Simulation summary

monoclinic ZrO2 [P2_1/c, No. 14], zirconium self-interstitial (Zr_i), charge +1, spin 1/2, about C1 symmetry, nucleus: Zr with 7 O at 2.06 to 2.33 Å and 1 Zr at 2.57 Å, 2.57 Å from the atom with the most spin by PBEsol on HSE06 geometries (remark: hardly checked against measurements for such a metal; much of the isotropic part may be the PAW potential's error; the isotropic part is numerically unsure by about 3 MHz; the orbital term is left out, and may be large; the isotropic part lacks core polarization) => ⁹¹Zr Fermi contact term A_iso 7.75 MHz